DFT results

- B3 AlP, P-site Br: HSE06 hybrid DFT distance from the Br atom to its nearest neighbour, Al (charge 0) 2.62 Å, displacement of the Br atom from the lattice site (charge 0) 0.03 Å
- Ga3AlP4 (P-43m), Br on P's site, an ordered alloy: DD-RSH-CAM (remark: this charge state isn't settled) distance from the Br atom to its nearest neighbour, Al (charge +2) 2.57 Å, displacement of the Br atom from the lattice site (charge +2) 0.02 Å, distance from the Br atom to its nearest neighbour, Al (charge +1) 2.52 Å, displacement of the Br atom from the lattice site (charge +1) 0.03 Å, distance from the Br atom to its nearest neighbour, Al (charge 0) 2.46 Å, displacement of the Br atom from the lattice site (charge 0) 0.02 Å